{"compound": "plumboselite (Pb3O2(SeO3))", "space_group": "Cmc21", "method": "r²SCAN+rVV10 shifted to the HSE06 gap", "E_onset (direct absorption, α = 1/μm) [eV]": 3.63, "theoretical E_onset − E_g [eV]": 0.05, "E_onset (direct absorption, α = 10/μm) [eV]": 4.16, "589 nm absorption coefficient due to k-conserving transitions [per μm]": 0.00, "maximum theoretical PV efficiency for a 0.5-micrometer-thick absorber (direct absorption only) [%]": 0.8}
{"compound": "CuZnF4", "space_group": "I-4", "method": "r²SCAN shifted to the HSE06 gap", "E_onset (direct absorption, α = 1/μm) [eV]": 5.78, "theoretical E_onset − E_g [eV]": 0.43, "E_onset (direct absorption, α = 10/μm) [eV]": 7.04, "589 nm absorption coefficient due to k-conserving transitions [per μm]": 0.00, "maximum theoretical PV efficiency for a 0.5-micrometer-thick absorber (direct absorption only) [%]": 0.0}
{"compound": "C12H8F3N3O", "space_group": "P-1", "method": "r²SCAN+rVV10 shifted to the HSE06 gap", "E_onset (direct absorption, α = 1/μm) [eV]": 3.77, "theoretical E_onset − E_g [eV]": 0.06, "E_onset (direct absorption, α = 10/μm) [eV]": 3.91, "589 nm absorption coefficient due to k-conserving transitions [per μm]": 0.00, "maximum theoretical PV efficiency for a 0.5-micrometer-thick absorber (direct absorption only) [%]": 0.3}
{"compound": "Fr2Tl3Cl5", "space_group": "C2/m", "method": "r²SCAN+rVV10 shifted to the HSE06 gap", "E_onset (direct absorption, α = 1/μm) [eV]": 3.84, "theoretical E_onset − E_g [eV]": 0.04, "E_onset (direct absorption, α = 10/μm) [eV]": 4.62, "589 nm absorption coefficient due to k-conserving transitions [per μm]": 0.00, "maximum theoretical PV efficiency for a 0.5-micrometer-thick absorber (direct absorption only) [%]": 0.2}